Calculated properties

[r2SCAN+rVV10//rev-vdW-DF2] Mo(CO)₆/β-Mo₂N(001) (mixed Mo/N termination) (remark: the same calculation in rev-vdW-DF2 missed its lab check on binding energies): Gibbs adsorption energy within the harmonic approximation at 200 °C and 10 Pa = -2.62 eV, Gibbs adsorption energy within the harmonic approximation at 300 °C and 10 Pa = -2.29 eV, Gibbs adsorption energy within the harmonic approximation at 400 °C and 10 Pa = -1.98 eV